Computed values

DFT (PBEsol) run on C2Ge3 in Cm (remark: doubtful: it includes the strain energy of another functional's geometry) finished: formation energy = 0.8 eV per atom
r2SCAN meta-GGA run on As3Sn4 (10-11) in R-3m, 7.2 Å thin film finished: calculated band gap = 0.0 eV [experiment: bulk As3Sn4 (laitakarite type, R-3m): band gap = 0 eV (a metal, no gap)]